DFT results

ωB97M-V//ωB97X-D3(BJ) run on the gas-phase dissociation SiH(OH)⁺ → Si(OH) + H⁺ (remark: not checked against measurements) finished: reaction energy for dissociation at 0 K = 7.92 eV
ωB97M-V//ωB97X-D3(BJ) run on the gas-phase dissociation SeO2Cl2⁻ → SeO2Cl⁻ + Cl (remark: not checked against measurements) finished: reaction energy for dissociation at 0 K = 1.07 eV
ωB97M-V//ωB97X-D3(BJ) run on gas-phase dissociation Sn(allyl)⁺ → Sn⁺ + allyl (remark: not checked against measurements) finished: reaction energy for dissociation at 0 K = 2.70 eV
ωB97M-V//ωB97X-D3(BJ) run on MoHCl2⁻(g) → MoHCl(g) + Cl⁻(g) (remark: not checked against measurements) finished: reaction energy for dissociation at 0 K = 2.81 eV
ωB97M-V//ωB97X-D3(BJ) run on gas-phase dissociation c-C5F10⁺ → C5F9 (SMILES F[C]1C(F)(F)C(F)(F)C(F)(F)C1(F)F) + F⁺, parent molecule: decafluorocyclopentane (remark: not checked against measurements) finished: reaction energy for dissociation at 0 K = 10.48 eV
ωB97M-V//ωB97X-D3(BJ) run on gas-phase dissociation n-C3F7I⁺ → CF3CFCF2I + F⁺, parent molecule: heptafluoro-1-iodopropane (remark: not checked against measurements) finished: reaction energy for dissociation at 0 K = 12.31 eV
ωB97M-V//ωB97X-D3(BJ) run on PbF⁻ formation by gas-phase elimination of atomic F from PbF2⁻ (remark: not checked against measurements) finished: reaction energy for dissociation at 0 K = 4.77 eV
ωB97M-V//ωB97X-D3(BJ) run on HfFCl2⁻ formation by gas-phase elimination of atomic F from HfF2Cl2⁻ (remark: not checked against measurements) finished: reaction energy for dissociation at 0 K = 6.37 eV
ωB97M-V//ωB97X-D3(BJ) run on NbOF3⁻(g) → NbOF2(g) + F⁻(g) (remark: not checked against measurements) finished: reaction energy for dissociation at 0 K = 4.02 eV
ωB97M-V//ωB97X-D3(BJ) run on reaction HfCl3(OH)⁺(g) → HfCl3(g) + OH⁺(g) (remark: not checked against measurements) finished: reaction energy for dissociation at 0 K = 7.70 eV
ωB97M-V//ωB97X-D3(BJ) run on gas-phase dissociation ScH(vinyl)2⁻ (rearranged) → Sc(vinyl)2⁻ (rearranged) + H (remark: not checked against measurements) finished: reaction energy for dissociation at 0 K = 3.16 eV
ωB97M-V//ωB97X-D3(BJ) run on gas-phase dissociation BCl2(StBu)⁻ → BCl(StBu) + Cl⁻ (remark: not checked against measurements) finished: reaction energy for dissociation at 0 K = 1.65 eV
ωB97M-V//ωB97X-D3(BJ) run on gas-phase dissociation MoCpH(CO)2⁺ → MoCp(CO)2 + H⁺ (remark: not checked against measurements) finished: reaction energy for dissociation at 0 K = 9.13 eV
ωB97M-V//ωB97X-D3(BJ) run on the gas-phase dissociation Ir(CO)(NH3)⁺ → Ir(NH3) + CO⁺ (remark: not checked against measurements) finished: reaction energy for dissociation at 0 K = 10.11 eV
ωB97M-V//ωB97X-D3(BJ) run on cleavage of free GeClI3⁺ into GeClI2 and I with the charge retained on the I fragment (remark: not checked against measurements) finished: reaction energy for dissociation at 0 K = 3.23 eV
ωB97M-V//ωB97X-D3(BJ) run on gas-phase dissociation tBuCOOH⁺ → (CH3)3CCO2⁺ (as loosely held pieces) + H, parent molecule: pivalic acid (remark: not checked against measurements) finished: reaction energy for dissociation at 0 K = 0.38 eV
ωB97M-V//ωB97X-D3(BJ) run on the gas-phase dissociation Co(acac)⁺ → Co + acac⁺ (rearranged), acac: acetylacetonato (remark: not checked against measurements) finished: reaction energy for dissociation at 0 K = 5.60 eV
ωB97M-V//ωB97X-D3(BJ) run on gas-phase fragmentation [Fe(NO)]⁻ → [NO]⁻ + Fe (remark: not checked against measurements; spin-contaminated) finished: reaction energy for dissociation at 0 K = 2.12 eV
ωB97M-V//ωB97X-D3(BJ) run on gas-phase dissociation SiCl2(OtBu)⁻ → SiCl(OtBu)⁻ + Cl (remark: not checked against measurements) finished: reaction energy for dissociation at 0 K = 4.87 eV
ωB97M-V//ωB97X-D3(BJ) run on the gas-phase dissociation SnF2(OH)2⁻ → SnF2(OH) + OH⁻ (remark: not checked against measurements) finished: reaction energy for dissociation at 0 K = 3.70 eV
ωB97M-V//ωB97X-D3(BJ) run on gas-phase dissociation InH(OtBu)⁺ → In(OtBu)⁺ + H (remark: not checked against measurements) finished: reaction energy for dissociation at 0 K = 2.41 eV
ωB97M-V//ωB97X-D3(BJ) run on cleavage of free TaOBr2⁺ into TaOBr and Br with the charge retained on the Br fragment (remark: not checked against measurements; a ground state's spin is unsure) finished: reaction energy for dissociation at 0 K = 7.67 eV
ωB97M-V//ωB97X-D3(BJ) run on gas-phase dissociation GaMe2(iPr)⁺ → GaMe2⁺ + iPr (remark: not checked against measurements) finished: reaction energy for dissociation at 0 K = 0.97 eV
ωB97M-V//ωB97X-D3(BJ) run on gas-phase dissociation V(SiH3)3⁺ (rearranged) → V(SiH3)2⁺ (rearranged) + SiH3 (remark: not checked against measurements) finished: reaction energy for dissociation at 0 K = 1.75 eV